Formula; Space group; Case; Functional; Remark; Harmonic frequency ω [cm⁻¹]
otherwise H-covered Si(110); -; "band of the Ge-Si stretch of SiH2 bonded to Cl and Ge (mixed with the motion of the slab's own bonds; one mode per cell) at the reacting site before the step SiH2Cl* → SiH* + HCl(g) (at two bonded surface atoms (Ge-SiH2Cl and Ge-H)), 1.3 nm² cell"; PBEsol; less sure, as it couples to atoms that were held; 329
α-quartz SiO2; P3221; C on Si's site next to interstitial Na, charge +1, C1 symmetry, local vibrational mode: the 2nd highest of 5, in a phonon gap; RPBE at r²SCAN's lattice; its lab check passed, but had no case like this; 942